First-principles data

## Ge3C (P3m1)
GGA-PBEsol results
lowest optical phonon frequency at Γ (imaginary shown as negative): 61.93 cm-1

## tetragonal Cr$_2$Tl (I4/mmm, no. 139), +1.5% [001] uniaxial strain, lateral dimensions fixed
r²SCAN results
lowest optical phonon frequency at Γ (imaginary shown as negative): 117.2 cm-1

## tetragonal TaRu (P4/mmm, no. 123)
PET-OMat-S (machine-learned potential) results
lowest optical phonon frequency at Γ (imaginary shown as negative): 142.7 cm-1

## monoclinic NiSbSe$_4$ (P2/m, no. 10)
PET-OMat-S (machine-learned potential) results
remark: doubtful: it relaxed to a cell whose proportions differ from the given one's by over 8%
lowest optical phonon frequency at Γ (imaginary shown as negative): 69.84 cm-1

## trigonal Zn$_2$SeTe (P3m1, no. 156)
SevenNet-0 (machine-learned potential) results
lowest optical phonon frequency at Γ (imaginary shown as negative): 44.06 cm-1

## orthorhombic CSi$_2$ (Imm2, no. 44)
PET-MAD-S 1.6 (machine-learned potential) results
lowest optical phonon frequency at Γ (imaginary shown as negative): 229.8 cm-1

## tetragonal WSi2 (I4/mmm)
PET-MAD-S 1.6 (machine-learned potential) results
lowest optical phonon frequency at Γ (imaginary shown as negative): 273.7 cm-1

## chalcopyrite LiInSe2 (I-42d)
MACE-MPA-0 (machine-learned potential) results
lowest optical phonon frequency at Γ (imaginary shown as negative): 60.37 cm-1